a vacant O site near the interface of orthorhombic-phase HfO<sub>2</sub>(100) on amorphous SiO<sub>2</sub> (a-SiO<sub>2</sub> side, 5.7 Å from interface 1, site with 2 Si nearest neighbors) was studied in HSE06 (remark: one site in one model; a metastable level; includes a wider rearrangement of the stack; this method missed its lab check), where its Fermi level above the amorphous SiO<sub>2</sub> VBM at which charge states +1 and 0 have equal formation energy equals 2.30 eV and its CTL (+1/0) depth below the a-SiO<sub>2</sub> CBM equals 5.17 eV.